{"compound": "4H-SiC", "system": "As_Si–V_C center, 4H polytype, charge +2, spin 1/2, on the hexagonal site of C and the hexagonal site of Si, about C3v symmetry, nucleus: Si with 4 C at 1.87 to 1.90 Å, 3.15 Å from the atom with the most spin, mean of 3 alike", "method": "PBEsol on HSE06 geometries", "Voronoi atomic spin population ρ [electrons]": 0.013}
{"compound": "Si₂₈B₂₄N₅₄C₈H₁₀ model of amorphous SiBCN with 8 at.% hydrogen", "system": "reaction Si-C + H2O → Si-OH + H-C of one molecule with one Si-C bond, for a representative 2.01 Å bond between the Si under attack (bound to 2 N, 2 C) and the leaving-group C (bound to 4 Si, at 91°, 115° and 117° to the bond)", "method": "PBE0-D3(BJ) on r2SCAN+rVV10 geometries", "remark": "barely checked against measurements; the glass is a bond-switching model; this glass's gap and easiest reactions may be those of defects; probably about 0.2 eV too low, to judge by coupled cluster on molecules", "reaction barrier measured from the free molecule and the empty glass [eV]": 3.81, "activation energy relative to the molecule's lowest-energy state next to the bond [eV]": 0.08}
{"compound": "amorphous 3:2:1 indium-gallium-zinc oxide", "system": "O atom (bonded to 3 In; 3.48 Å from the defect) at interstitial H (charge -1; as a hydroxyl; nearest metals Zn at 2.3 Å, In at 2.5 Å, Ga at 2.6 Å, In at 2.8 Å and In at 3.4 Å)", "method": "DFT-r2SCAN", "remark": "not checked against measurements; a learned potential made the glass; it may ionize in a larger cell; metals trap two of the electrons, and in HSE06 such forms are almost never as stable as charge +1; without the cell's charged background, about 0.2 eV higher per unit of positive charge; with the core hole its sign may differ", "O 1s binding energy shift without final-state effects, relative to the O average in the defect-free film [eV]": -0.48, "change in the atom's initial-state O 1s binding energy on introducing the defect [eV]": 0.12}
{"compound": "amorphous InGaZnO4 (cooled at 270 K/ps)", "system": "In atom (neighbours O at 2.02, 2.03, 2.08, 2.29 and 2.44 Å; nearest metal In at 3.17 Å; 4.91 Å from the defect) at an O vacancy (charge +1; the missing O was bonded to 2 In, 1 Ga and 1 Zn; nearest metals In at 1.9 Å, Zn at 2.3 Å, In at 2.8 Å, Ga at 3.3 Å and Ga at 3.4 Å)", "method": "DFT-r2SCAN", "remark": "a learned potential made the glass; it may ionize in a larger cell; this form is never the stable one in HSE06", "s-like net spin within the atom's PAW radius [electrons]": 0.005, "p spin population ρp inside the atom's PAW sphere [electrons]": 0.002, "d-orbital spin population in the atom's PAW sphere [electrons]": 0.000}
{"compound": "Si–H bond-breaking reaction of the model silicon cluster SiH(SiH₃)₂-H with OH⁻ in water", "system": "4 additional explicit H₂O, etchant at 1 mol L⁻¹, associative reaction path", "method": "ωB97M-V/SMD//B3LYP-D4", "remark": "this method missed its lab check", "Δ‡G at 25 °C (greatest increase from the reactants or any preceding local minimum) [kJ/mol]": 69.2, "log10(k_Eyring/s⁻¹) per bond at 25 °C with 1 mol/L etchant": 0.7, "common logarithm of the per-bond second-order rate constant k2 in L mol⁻¹ s⁻¹ (Eyring theory, 25 °C, infinite dilution)": 0.7}
{"compound": "gas-phase fragmentation of the W(O)H⁻ anion to WO⁻ and atomic hydrogen", "method": "ωB97M-V//ωB97X-D3(BJ)", "remark": "not checked against measurements", "dissociation energy D_0 [eV]": 3.16}
{"compound": "zinc-blende AlAs", "space_group": "F-43m", "system": "Ru on Al's site", "method": "G₀W₀@r2SCAN + r2SCAN relaxation energies", "remark": "less sure for a partly filled d or f shell; not converged with the cell's size; not checked against measurements", "(0/+) defect level above the top of the valence band [eV]": 1.14}
{"compound": "gas-phase dissociative ionization e⁻ + GaMe(SiMe3) → Ga(SiMe3) + CH3⁺ + 2 e⁻", "method": "ωB97M-V//ωB97X-D3(BJ)", "remark": "not checked against measurements", "thermodynamic threshold (T = 0 K) [eV]": 11.53}
{"compound": "gaseous TaCl2⁺", "system": "triplet, cation of: tantalum dichloride", "method": "ωB97X-D3(BJ)", "energy of zero-point vibrations [eV]": 0.064}
{"compound": "the reaction SiF3N(CH3)2* → N(CH3)2* + SiF3* on Si-terminated tetragonal WSi2(112)", "method": "optB88-vdW//rev-vdW-DF2", "remark": "the same calculation in rev-vdW-DF2 missed its lab check", "intrinsic activation energy of the surface step, from the adsorbed reactant [eV]": 0.66, "transition-state level on the energy profile, with the gas-phase reactant as zero [eV]": -0.24}
{"compound": "amorphous 2:1:1 indium-gallium-zinc oxide", "system": "O atom (neighbours Ga at 1.84 Å (which has 4 O), Zn at 2.00 Å (4 O), In at 2.27 Å (5 O), In at 2.29 Å (5 O); 2.46 Å from the defect) at an O vacancy (charge +1; the missing O was bonded to 3 In and 1 Ga; nearest metals In at 1.9 Å, In at 2.0 Å, Ga at 2.4 Å, In at 2.8 Å and Zn at 3.3 Å)", "method": "LAK on r2SCAN geometries", "remark": "a learned potential made the glass; it may ionize in a larger cell; this form is never the stable one in HSE06", "s-like net spin within the atom's PAW radius [electrons]": 0.007, "p spin population ρp inside the atom's PAW sphere [electrons]": 0.040}
{"compound": "polar orthorhombic (Pca2_1) ZrO₂, La on 6.25% of cation sites, Ga on 6.25% of cation sites, compensating O vacancies on 3.12% of O sites", "system": "no applied stress, one SQS realization with cell contents Zr₂₈La₂Ga₂O₆₂", "method": "DFT-r2SCAN", "remark": "not checked against measurements; the polar phase is strongly distorted", "Hill average of the bulk modulus, KH [GPa]": 177, "shear modulus G (VRH) [GPa]": 65}